Computed values

Zn$_{2}$AlTaN$_{4}$ (I$\bar{4}$2m), temperature: 300 | r2SCAN | phonon thermal conductivity κ$_{ph}$ in the direction where it is highest, from the Boltzmann equation with r2SCAN at 300 K 47.01 W/(m·K) | isotropic average of the lattice thermal conductivity tensor at 300 K without isotopic disorder (phonon Boltzmann equation, r2SCAN meta-GGA) 47.26 W/(m·K) | 4ph scattering rate Γ$_{4ph}$ normalised by the total rate for heat-carrying modes at 300 K (BTE with r2SCAN force constants) 4.7 % | MFP below which phonons contribute 50% of κ$_{lat}$ at 300 K (r²SCAN, BTE) 251.8 nm | κ$_{L}$ along a at 300 K (BTE, r2SCAN) 47.01 W/(m·K) | κ$_{lat}$,b (300 K, BTE, r2SCAN) 47.01 W/(m·K)
AgGaTeS (Pna2$_{1}$), temperature: 300 | r2SCAN | phonon thermal conductivity κ$_{ph}$ in the direction where it is highest, from the Boltzmann equation with r2SCAN at 300 K 1.22 W/(m·K) | isotropic average of the lattice thermal conductivity tensor at 300 K without isotopic disorder (phonon Boltzmann equation, r2SCAN meta-GGA) 1.01 W/(m·K) | 4ph scattering rate Γ$_{4ph}$ normalised by the total rate for heat-carrying modes at 300 K (BTE with r2SCAN force constants) 23.7 % | MFP below which phonons contribute 50% of κ$_{lat}$ at 300 K (r²SCAN, BTE) 82.1 nm | κ$_{L}$ along a at 300 K (BTE, r2SCAN) 0.85 W/(m·K) | κ$_{lat}$,b (300 K, BTE, r2SCAN) 0.93 W/(m·K)
Pd2I3Br (P-4), temperature: 300 | r2SCAN | phonon thermal conductivity κ$_{ph}$ in the direction where it is highest, from the Boltzmann equation with r2SCAN at 300 K 1.13 W/(m·K) | isotropic average of the lattice thermal conductivity tensor at 300 K without isotopic disorder (phonon Boltzmann equation, r2SCAN meta-GGA) 0.70 W/(m·K) | 4ph scattering rate Γ$_{4ph}$ normalised by the total rate for heat-carrying modes at 300 K (BTE with r2SCAN force constants) 18.6 % | MFP below which phonons contribute 50% of κ$_{lat}$ at 300 K (r²SCAN, BTE) 8.6 nm | κ$_{L}$ along a at 300 K (BTE, r2SCAN) 0.46 W/(m·K) | κ$_{lat}$,b (300 K, BTE, r2SCAN) 0.46 W/(m·K)
zinc-blende CdTe (F-43m), temperature: 300, grain: 50 | r2SCAN+rVV10 | phonon thermal conductivity κ$_{ph}$ in the direction where it is highest, from the Boltzmann equation with r2SCAN at 300 K 5.50 W/(m·K) | isotropic average of the lattice thermal conductivity tensor at 300 K without isotopic disorder (phonon Boltzmann equation, r2SCAN meta-GGA) 5.64 W/(m·K) | 4ph scattering rate Γ$_{4ph}$ normalised by the total rate for heat-carrying modes at 300 K (BTE with r2SCAN force constants) 35.7 % | MFP below which phonons contribute 50% of κ$_{lat}$ at 300 K (r²SCAN, BTE) 156.4 nm | κ$_{L}$ along a at 300 K (BTE, r2SCAN) 5.50 W/(m·K) | κ$_{lat}$,b (300 K, BTE, r2SCAN) 5.50 W/(m·K); vs experiment: thermal conductivity 6.2 W/(m K)
YTa$_{3}$O$_{6}$ (P6$_{3}$/mcm), temperature: 300 | r2SCAN | phonon thermal conductivity κ$_{ph}$ in the direction where it is highest, from the Boltzmann equation with r2SCAN at 300 K 38.88 W/(m·K) | isotropic average of the lattice thermal conductivity tensor at 300 K without isotopic disorder (phonon Boltzmann equation, r2SCAN meta-GGA) 29.25 W/(m·K) | 4ph scattering rate Γ$_{4ph}$ normalised by the total rate for heat-carrying modes at 300 K (BTE with r2SCAN force constants) 4.6 % | MFP below which phonons contribute 50% of κ$_{lat}$ at 300 K (r²SCAN, BTE) 79.1 nm | κ$_{L}$ along a at 300 K (BTE, r2SCAN) 38.88 W/(m·K) | κ$_{lat}$,b (300 K, BTE, r2SCAN) 38.88 W/(m·K)
ZnGeO3 (Pnma) | r2SCAN | phonon thermal conductivity κ$_{ph}$ in the direction where it is highest, from the Boltzmann equation with r2SCAN at 300 K 7.21 W/(m·K)
mazorite (tribarium phosphate), temperature: 300 | r2SCAN | phonon thermal conductivity κ$_{ph}$ in the direction where it is highest, from the Boltzmann equation with r2SCAN at 300 K 2.15 W/(m·K) | isotropic average of the lattice thermal conductivity tensor at 300 K without isotopic disorder (phonon Boltzmann equation, r2SCAN meta-GGA) 1.87 W/(m·K) | 4ph scattering rate Γ$_{4ph}$ normalised by the total rate for heat-carrying modes at 300 K (BTE with r2SCAN force constants) 20.0 % | MFP below which phonons contribute 50% of κ$_{lat}$ at 300 K (r²SCAN, BTE) 13.1 nm | κ$_{L}$ along a at 300 K (BTE, r2SCAN) 1.72 W/(m·K) | κ$_{lat}$,b (300 K, BTE, r2SCAN) 1.72 W/(m·K)
Be$_{6}$GeO$_{8}$ (I$\bar{4}$2m), temperature: 300 | r2SCAN | phonon thermal conductivity κ$_{ph}$ in the direction where it is highest, from the Boltzmann equation with r2SCAN at 300 K 76.86 W/(m·K) | isotropic average of the lattice thermal conductivity tensor at 300 K without isotopic disorder (phonon Boltzmann equation, r2SCAN meta-GGA) 73.50 W/(m·K) | 4ph scattering rate Γ$_{4ph}$ normalised by the total rate for heat-carrying modes at 300 K (BTE with r2SCAN force constants) 1.9 % | MFP below which phonons contribute 50% of κ$_{lat}$ at 300 K (r²SCAN, BTE) 140.2 nm | κ$_{L}$ along a at 300 K (BTE, r2SCAN) 76.86 W/(m·K) | κ$_{lat}$,b (300 K, BTE, r2SCAN) 76.86 W/(m·K)
BeB$_{2}$O$_{4}$ (Pna2$_{1}$) | r2SCAN | phonon thermal conductivity κ$_{ph}$ in the direction where it is highest, from the Boltzmann equation with r2SCAN at 300 K 135.88 W/(m·K)
Si$_{16}$BC$_{14}$N (P$\bar{4}$2m) | r2SCAN | phonon thermal conductivity κ$_{ph}$ in the direction where it is highest, from the Boltzmann equation with r2SCAN at 300 K 295.55 W/(m·K)
Be$_{2}$GeSiP$_{4}$ (Pc), temperature: 300 | r2SCAN | phonon thermal conductivity κ$_{ph}$ in the direction where it is highest, from the Boltzmann equation with r2SCAN at 300 K 65.75 W/(m·K) | isotropic average of the lattice thermal conductivity tensor at 300 K without isotopic disorder (phonon Boltzmann equation, r2SCAN meta-GGA) 70.90 W/(m·K) | 4ph scattering rate Γ$_{4ph}$ normalised by the total rate for heat-carrying modes at 300 K (BTE with r2SCAN force constants) 4.3 % | MFP below which phonons contribute 50% of κ$_{lat}$ at 300 K (r²SCAN, BTE) 572.6 nm | κ$_{L}$ along a at 300 K (BTE, r2SCAN) 59.39 W/(m·K) | κ$_{lat}$,b (300 K, BTE, r2SCAN) 63.68 W/(m·K)
MgZnAsI (P$\bar{3}$m1), temperature: 300 | r2SCAN+rVV10 | phonon thermal conductivity κ$_{ph}$ in the direction where it is highest, from the Boltzmann equation with r2SCAN at 300 K 2.74 W/(m·K) | isotropic average of the lattice thermal conductivity tensor at 300 K without isotopic disorder (phonon Boltzmann equation, r2SCAN meta-GGA) 2.05 W/(m·K) | 4ph scattering rate Γ$_{4ph}$ normalised by the total rate for heat-carrying modes at 300 K (BTE with r2SCAN force constants) 9.2 % | MFP below which phonons contribute 50% of κ$_{lat}$ at 300 K (r²SCAN, BTE) 13.8 nm | κ$_{L}$ along a at 300 K (BTE, r2SCAN) 2.74 W/(m·K) | κ$_{lat}$,b (300 K, BTE, r2SCAN) 2.74 W/(m·K)